First-principles data

| Compound | Symmetry | Functional | Total density of states (TDOS) at E_F [states/eV per atom] |
|---|---|---|---|
| Zr2P2S | P63/mmc | PW91 | 0.055 |